| crystal | symmetry | case | theory | density of states within about 0.4 eV of the Fermi energy [states/eV per atom] |
|---|---|---|---|---|
| Hf3ZrTi2N6 | P-1 | +1.6% biaxial strain in the (001) plane | LDA | 0.379 |
| ZrNi4As2 | P42/mnm | -2% isotropic strain within the (001) plane | r2SCAN | 0.653 |